Formula	Symmetry	Case	expt.	Functional	Result
Heusler HfNi2Al(110)	Fm-3m, No. 225	thickness t = 6.4 Å	bulk HfNi2Al (Heusler, Fm-3m): band gap 0 eV (a metal, no gap)	HSE06	calculated band gap 0.00 eV
rhombohedral YSc2Pd4In	R-3m, No. 166	La substituting for Y, sublattice concentration 1/4	-	GGA-PBEsol	density of states within about 0.4 eV of the Fermi level 0.596 states/eV per atom